Crystal & Symmetry & Functional & 6s-projected electron count per Tl site in the occupied bands & Occupied Tl 6s band center relative to the valence band maximum [eV] & 6p-projected electron count per Tl site in the occupied bands & 5d-projected electron count per Sm site in the occupied bands & 4d-projected electron count per Y site in the occupied bands & 4p-projected electron count per Se site in the occupied bands \\
\hline
monoclinic Tl$_3$SmY$_2$Se$_6$ & No. 12 & r2SCAN+rVV10 & 1.9 & -4.95 & 0.9 & 1.8 & 1.8 & 4.7 \\